Calculated properties

r2SCAN+rVV10 gives the reaction NH3 → NH2* + H* (dissociative adsorption) on bare monoclinic HfO2(-111) (1.31 nm² cell) a final-state H–O bond length (new bond) of 1.01 Å and a final-state N–Hf bond length (new bond) of 2.11 Å.